1. Mg₂CuGaSe₄ (I4̄2m): HISS+SOC calculated band gap 2.62 eV
2. LuInC₃N₆ (R3): TPSSh calculated band gap 3.41 eV
3. SrWF₆ (P312): PBEsol formation energy -2.84 eV per atom
4. ordered Cs₀.₅Rb₁.₅Se (P4̄m2): PBEsol bulk modulus 15 GPa